Calculated properties

DFT (r2SCAN) gives Mg₂Pd₅Pt₄ (space group P1̄) a mean Bader charge on magnesium atoms of 1.63 e, a mean Bader charge on palladium atoms of -0.24 e and a mean Bader charge on platinum atoms of -0.51 e.